Calculations on VWN2Se2 [P4/mmm] (+1.5% biaxial strain in the (001) plane) with GGA-PBE yield a magnetic moment of 0.21 Bohr magnetons per atom.
Calculations on CeAg2Si2 [I4/mmm] with GGA-PBEsol yield a magnetic moment of 0.12 Bohr magnetons per atom.